Computed values

| Compound | Symmetry | System | Functional | Result |
|---|---|---|---|---|
| Mo$_{4}$Sn$_{3}$PbO$_{16}$ | Pm, monoclinic | - | r²SCAN | calculated band gap 2.70 eV |
| TaBr$_{3}$Cl | C2/m, monoclinic | (40$\bar{3}$) surface | r²SCAN | E$_{surf}$ 0.04 J m⁻² |